Simulation summary

| Formula | Space group | Case | Functional | Remark | Result |
|---|---|---|---|---|---|
| HfCp(NMe2)3 adsorbed on bare Co(0001) | - | coverage 0.68 per nm², intact | r2SCAN+rVV10 | this method missed its lab check | energy of adsorption, negative when adsorption is favorable -2.28 eV |
| low-density amorphous InGaZnO4 (4.75 g/cm³) | - | O atom (bonded to 2 In and 1 Zn at 1.89 to 2.09 Å), defect-free, quenched sample 3 | LAK on r2SCAN geometries | such values missed their lab check; a learned potential made the glass | ¹⁷O C_Q 4.66 MHz |
| e + RuI2(CO)4 → I + RuI(CO)4+ + 2e (dissociative ionization, gas phase) | - | - | PBE0-D3(BJ)//ωB97X-D3(BJ) | not checked against measurements; includes a large, rough spin-orbit shift | thermochemical threshold at 0 K 9.68 eV |
| layered hexagonal (held flat) AlN with Y on 50% of the cation sites | - | stress-free, one quasi-random Al24Y24N48 cell | HSE06 on r2SCAN+rVV10 geometries | this method missed its lab check | theoretical bandgap (counting any defect levels) 2.22 eV |
| diamond cubic Si | Fd-3m | interstitial Ca, net spin 1 μB at charge +1 and 2 μB at charge 0 | DD-r2SCAN | the spin is unsure; depends on the cell's size | configuration coordinate displacement ΔQ for the +1/0 transition 0.47 amu^½ Å; largest shift in atomic position between the relaxed +1 and 0 charge states 0.04 Å |
| cubic GaP | - | interstitial phosphorus, in its lowest form at each charge | hybrid DFT (HSE06) | a charge isn't stable at this strain; not checked against measurements | charge transition level ε(+1/0) relative to the VBM at -2% biaxial strain in the (001) plane, most favorable defect orientation 1.373 eV |
| reaction cyclo[CH(SiH2)CHCHCHCH]* → (Cp)* + SiH2* on Si-terminated Mo3Si(110) | - | - | rev-vdW-DF2 | - | silicon-carbon distance in the activated complex (bond being broken) 2.27 Å; magnitude of the TS imaginary frequency with the slab atoms held fixed 117 cm^-1; q_Bader(ads) at the TS -0.56 e; zero-point energy contribution to the forward activation barrier -0.03 eV |
| surface reaction H2(ad) → 2 H(ad) on Ru(10-15) with coadsorbed cyclopentadienyl at 2.4 nm⁻² | - | 1.69 nm² cell | rev-vdW-DF2 | not checked against measurements; the search may have missed a lower arrangement of the layer | reaction energy E_rxn, non-interacting separate adsorbates -0.65 eV |
| AlH(CH3)Br adsorbed on the Al-terminated Al3Ti(110) surface | - | - | RPBE//rev-vdW-DF2 | the same calculation in rev-vdW-DF2 missed its lab check on binding energies | harmonic free energy of adsorption at 10 Pa and 200 °C 0.17 eV; harmonic free energy of adsorption at 10 Pa and 300 °C 0.44 eV; harmonic free energy of adsorption at 10 Pa and 400 °C 0.71 eV |
| second transition state in the aqueous cleavage of the Si-O bond of Si(OH)F2-OSiH3 (a cluster model of SiO2) by HF with HCl | - | 3 further explicit waters, etchant at 1 mol/L, its parts already together, associative path; at this point: Si-O breaks and H transfer | ωB97M-V/SMD//B3LYP-D4 | - | WBI of the Si–O bond to the leaving group 0.08; net atomic charge of the silicon centre from intrinsic atomic orbitals 2.12 e; IAO atomic charge on the departing O atom -0.91 e |
| I atom transfer from adsorbed SiI2OCH3 to the Si-terminated TaSi2(10-12) surface, leaving SiIOCH3* | - | - | harmonic transition-state theory on r2SCAN+rVV10//rev-vdW-DF2 | the same calculation in rev-vdW-DF2 missed its lab check on barriers; a pose with a barely broken bond is lower; the surface itself rearranges | base-10 logarithm of the per-site reverse rate constant in s⁻¹ at 300 °C and unit coverages 6.7 |
| gaseous ReEt(CO)5 | - | - | PBE0-D3(BJ) | - | molecular dipole moment 0.32 D; energy of the highest-lying occupied molecular orbital -7.38 eV; theoretical HOMO-LUMO energy gap 5.61 eV; E_ZPE 283.5 kJ/mol; S⦵(298 K) 525 J/(mol K); harmonic frequency of the mode with the highest IR intensity 2109 cm^-1 |
| aqueous conversion of [Hf(C3H2O4)(H2O)6]²⁺ (square antiprismatic, singlet, ligand bound by 2 carboxyl O) to [Hf(C3H3O4)(OH)(H2O)4]²⁺ (pentagonal bipyramidal, singlet, ligand bound by 2 carboxyl O, protonated at carboxyl O) | - | balanced by liquid water; ligand, in any protonation state: malonate | PBE0-D3(BJ)/SMD//B3LYP-D4 with no outer waters | not checked against measurements | standard ΔG at 25 °C 2.9 kJ/mol |
| bixbyite In2O3 | Ia-3 | interstitial F next to interstitial H, charge +1, spin 1/2, about C1 symmetry, nucleus: In with 6 O at 2.09 to 2.24 Å, 2.24 Å from the atom with the most spin | r2SCAN on HSE06 geometries | the defect's images may have set the spin's place; the isotropic part lacks core polarization | Fermi contact hyperfine parameter a of ¹¹⁵In -231 MHz; axial component of the ¹¹⁵In hyperfine tensor, (A∥ − a_iso)/2 -2.76 MHz |
| initially bare Cu(100), after adsorbing 11.8 O per nm² | - | 1.01 nm² cell | r2SCAN+rVV10 | a rebuilt layer, which a real surface needn't reach | N_broken (back bonds, per cell) 40 |
| tetragonal B4LaOs4 | #86 | r2SCAN structure | LAK + Boltzmann transport with a constant mean free path | the same calculation in r2SCAN missed its lab check | single-band carrier concentration at 295 K from the absolute value of the mean RH 1.58 ×10²² cm⁻³; μ_Hall/ℓ (T = 295 K, MFP ℓ in nm) 1.93 cm²/Vs |